DFT results

formula & space group & method & remark & result \\
\hline
Ag2HPS4 & No. 1 & r²SCAN & - & hole mass (harmonic mean over directions) 1.259 m_e; shear modulus (Hill average) 11.12 GPa; Young's modulus (Hill average) 29.47 GPa; Poisson's ratio (Hill average) 0.325; longitudinal speed of sound in a polycrystal 3.300 km/s; transverse speed of sound in a polycrystal 1.682 km/s \\
TiP2O6F2 & P-3m1 & r2SCAN+D3(BJ) & doubtful & hole mass (harmonic mean over directions) 1.918 m_e \\